First-principles data

DD-PBE0 on r2SCAN geometries predicts that an extra Cu atom in amorphous HfAl2O5 (charge +2, Fermi level at mid-gap, mean over cells' lowest sites) (remark: not checked against measurements; a learned potential made the glass; the glass settled further in some cells) has a solution energy (against a free Cu atom) of -2.06 eV.
r2SCAN+rVV10 on r2SCAN geometries predicts that amorphous Si$_{2}$N$_{2}$O with one added Cu atom (charge +1, Fermi level at mid-gap, mean over cells' lowest sites) (remark: not checked against measurements; a learned potential made the glass; the guest binds to a flaw of the glass in some cells) has a solution energy (against bulk Cu) of 1.53 eV and a solution energy (against a free Cu atom) of -2.61 eV.
r2SCAN+rVV10 on rescaled r2SCAN geometries predicts that O trapped at a vacancy of Al in Al1 Ni1 [Pm$\bar{3}$m] (O next to 4 Al and 1 Ni, one Ni atom moved from its own site to a site of Al, including the vacancy's formation, O taken from H2O with release of H2, removed Al referred to the pure element) (remark: not checked against measurements) has a solution energy (without zero-point energy) of 2.62 eV and a solution energy (with zero-point energy from r2SCAN) of 2.38 eV.
RPBE on rescaled r2SCAN geometries gives H trapped at a vacancy of Os in Al1 Os1 [Pm$\bar{3}$m] (H next to 1 Os and 4 Al, including the vacancy's formation, H taken from H2 gas, removed Os referred to the pure element) (remark: not checked against measurements) a solution energy (without zero-point energy) of 1.23 eV and a solution energy (with zero-point energy from r2SCAN) of 1.30 eV.